Computed values

Ga3AlN3P in Pm, O substituting for N (site 1 of 3), 1 in 12 / hybrid DFT (HSE06) (remark: doubtful: it includes the strain energy of another functional's geometry) / ΔE_sub -0.77 eV
Sn5Te6 in C2/m, substitutional In impurity at the Sn site (In_Sn) (site 1 of 3), on 1 of 15 sublattice sites / rVV10 / ΔE_sub -0.09 eV
RbLaTl2Br6 in R3, substitutional Ba impurity at the Rb site (Ba_Rb), on 1 of 4 sublattice sites / PET-OMat-S (machine-learned potential) / ΔE_sub -0.95 eV
Pd2Si (palladium silicide) in P31m, substitutional Mg impurity at the Pd site (Mg_Pd) (4-fold site), on 1 of 18 sublattice sites / r2SCAN+SOC (remark: doubtful: it includes the strain energy of another functional's geometry) / ΔE_sub 1.06 eV
Sr2IrPt3Al4 in C222, substitutional Zn impurity at the Pt site (Zn_Pt) (4-fold site), on 1 of 9 sublattice sites / DFT (PBEsol) / ΔE_sub 2.07 eV
TiAu2Cu in P4/mmm, Pd substituting for Au, 1 in 16 / hybrid DFT (HSE06) / ΔE_sub -0.37 eV
CuB2C8N8 (copper(II) tetracyanoborate), substitutional P impurity at the N site (P_N) (site 1 of 3) in a sheet, on 1 of 8 sublattice sites / DFT (r2SCAN) / ΔE_sub 1.17 eV
4H-Ge in P63/mmc, Br substituting for Ge (site 2 of 2), 1 in 32 / MACE-MPA-0 (machine-learned potential) (remark: doubtful: the cell, or its vacuum, may be too small for this result) / ΔE_sub 1.28 eV
Pb6SSe3Te2 in Pmm2, substitutional Au impurity at the Pb site (Au_Pb) (site 1 of 6), on 1 of 24 sublattice sites / r2SCAN+SOC (remark: doubtful: it includes the strain energy of another functional's geometry) / ΔE_sub 1.67 eV
K2PbSeTe in P-1, substitutional Ge impurity at the Pb site (Ge_Pb), on 1 of 6 sublattice sites / r2SCAN+rVV10 / ΔE_sub 0.49 eV
TaWMoP3 in P-6m2, Nb substituting for Ta (site 1 of 2), 1 in 6 / hybrid DFT (HSE06) / ΔE_sub -0.26 eV
HfGe3O8 in C2/m, substitutional In impurity at the Ge site (In_Ge) (site 2 of 2), on 1 of 9 sublattice sites / hybrid DFT (HSE06) (remark: doubtful: it includes the strain energy of another functional's geometry) / ΔE_sub 3.23 eV